First-principles data

Compound, Space group, Theory, "n (E ∥ a, λ = 589 nm)", Refractive index for 589 nm light polarised parallel to the b-axis, Refractive index n in the crystallographic c direction at λ = 589 nm
KY(CN2)2, Pbcn, r2SCAN shifted to the HSE06 gap, 2.24, 1.72, 1.68